Calculated properties

When the initial uptake of tetrakis(dimethylamido)hafnium with no inhibitor on bare TiN(100) versus amorphous HfO<sub>2</sub> with 6.7 OH per nm² (precursor pressure of 10 Pa) is calculated with transition-state theory on optB88-vdW//r2SCAN+rVV10 (no better than guessing on published processes) (remark: r2SCAN+rVV10 missed its lab check on sticking probabilities; first steps on ideal surfaces, not a film's selectivity; one patch of a glass that a learned potential made; this approach missed its lab check on selectivity; uptake on TiN(100) may be too high), the log₁₀ of the uptake-rate ratio of TiN(100) to HfO<sub>2</sub> at 150 °C is 0.0, the log₁₀ of the uptake-rate ratio of TiN(100) to HfO<sub>2</sub> at 250 °C is 0.0 and the log₁₀ of the uptake-rate ratio of TiN(100) to HfO<sub>2</sub> at 350 °C is 0.0.